First-principles data

Sr4NiPtCu2P4 in Imm2 (+2% biaxial strain in the (001) plane) was studied in MACE-MPA-0 (machine-learned potential), where its strain-induced change in total energy equals 6.763 meV per atom and its mean in-plane normal stress in the tension-positive convention equals 2.493 GPa.
Within r²SCAN+D3(BJ), GaZnRh2 in P4/mmm is found to have a cell volume per atom of 13 Å3/atom.